bare Rh(111), Pt atom (in C8H13Pt; bonded to 7 C) of the adsorbed product of the step Pt(MeCp)Me3 → Pt(MeCp)Me2* + Me*, coverage 1.01 per nm² by r2SCAN ΔSCF on r2SCAN+rVV10 geometries (remark: not checked against measurements; the product may have lower forms; about the mean of a spin-split line; less sure for a transition metal in a compound) → initial-state part of the Pt 4f7/2 shift (relative to Pt bonded to 8 C in gaseous Pt(MeCp)Me3, after adding the adsorbate-free surface's work function) 1.01 eV